{"compound": "TaCo", "space_group": "No. 166", "method": "PET-OMat-S (machine-learned potential)", "E_f [eV per atom]": 0.18}
{"compound": "KNbSe2", "space_group": "No. 194", "method": "LDA", "E_f [eV per atom]": -1.10}
{"compound": "SnPSe", "space_group": "Pnna", "method": "r2SCAN+rVV10", "E_f [eV per atom]": -0.18}
{"compound": "Be8Ta3Ti", "space_group": "No. 69", "method": "PBEsol", "E_f [eV per atom]": -0.18}
{"compound": "LaCoAuGa2", "space_group": "No. 129", "method": "optPBE-vdW", "E_f [eV per atom]": -0.53}
{"compound": "RhCu4Al5", "space_group": "C2/m", "method": "MACE-MPA-0 (machine-learned potential)", "E_f [eV per atom]": -0.38}
{"compound": "NbPtS2Se2", "space_group": "Pm", "method": "rev-vdW-DF2", "E_f [eV per atom]": -0.63}
{"compound": "Na2TlInBr4", "space_group": "Imma", "method": "PET-MAD-S 1.6 (machine-learned potential)", "E_f [eV per atom]": -1.41}